First-principles data

With mBEEF, we obtain for a neutral Y vacancy (site 2 of 2) in monoclinic Y2SrTe4 in P2/m (28-atom cell, from the pure elements) (remark: doubtful: it includes the strain energy of another functional's geometry) a defect formation energy of 7.01 eV.
Calculations on a neutral Mo-on-P antisite (site 3 of 6) in monoclinic Mo3WP6As2 in Cm (36-atom cell, from the pure elements) with r2SCAN+SOC (remark: doubtful: it includes the strain energy of another functional's geometry) yield a defect formation energy of 2.74 eV.
With PET-OMat-S (machine-learned potential), we obtain for a neutral Ba vacancy (14-fold site) in monoclinic Ag2Ba4O in P2_1/m (28-atom cell, from the pure elements) a defect formation energy of 1.46 eV.
Calculations on a neutral S vacancy (site 6 of 7) in monoclinic W3TaS7Se in Pm (24-atom cell, from the pure elements) with rev-vdW-DF2 (remark: doubtful: it includes the strain energy of another functional's geometry) yield a defect formation energy of 3.58 eV.
Calculations on a neutral Rh-on-Al antisite (site 1 of 2) in tetragonal Al2NiRh in P4/mmm (24-atom cell, from the pure elements) with DFT (PBEsol) yield a defect formation energy of 1.75 eV.
Calculations on a neutral Mg-on-Zn antisite in SrMg8Zn4 in C2/m (26-atom cell, from the pure elements) with PET-OMAD-S (machine-learned potential) yield a defect formation energy of 0.34 eV.
Calculations on a neutral Zn vacancy in monoclinic ZnCd2MgSe4 in Pm (32-atom cell, from the pure elements) with BLYP+D3(BJ) (remark: doubtful: it includes the strain energy of another functional's geometry) yield a defect formation energy of 3.64 eV.
With DFT (r2SCAN), we obtain for a neutral Sn vacancy (5-fold site) in tetragonal Sn3GaRh4La2 in P-4m2 (30-atom cell, from the pure elements) a defect formation energy of 2.72 eV.
With DFT (r2SCAN), we obtain for a neutral Te vacancy in tetragonal Cu3SiTe4 in I-42m (32-atom cell, from the pure elements) a defect formation energy of 2.36 eV.
With hybrid DFT (HSE06), we obtain for a neutral N vacancy (next to 3 Hf, 1 N and 3 V) in trigonal VNb2HfN4 in P3m1 (32-atom cell, from the pure elements) (remark: doubtful: it includes the strain energy of another functional's geometry) a defect formation energy of 2.61 eV.
With DFT (PBEsol), we obtain for a neutral Si-on-Fe antisite in tetragonal Fe2CaSiP in I4mm (25-atom cell, from the pure elements) a defect formation energy of 1.53 eV.
Calculations on a neutral W vacancy in hexagonal WTa2N3 in P-6m2 (24-atom cell, from the pure elements) with DFT (PBEsol) yield a defect formation energy of 0.03 eV.
With DFT (r2SCAN), we obtain for a neutral Mo vacancy (next to 6 N) in trigonal Mo2Ta2CN3 in P3m1 (32-atom cell, from the pure elements) a defect formation energy of 1.37 eV.
Calculations on the neutral Zn self-interstitial in monoclinic Zn4HgSTe4 in Cm (30-atom cell, from the pure elements) with MS-B86bl (remark: doubtful: it includes the strain energy of another functional's geometry) yield a defect formation energy of 1.52 eV.
With DFT (r2SCAN), we obtain for a neutral Ga vacancy (site 5 of 6) in orthorhombic Ga6InP2As5 in Imm2 (28-atom cell, from the pure elements) a defect formation energy of 4.18 eV.
Calculations on the neutral N interstitial in tetragonal Ni2PtCo in I-4m2 (32-atom cell, from the pure elements) with DFT (r2SCAN) (remark: doubtful) yield a defect formation energy of 1.29 eV.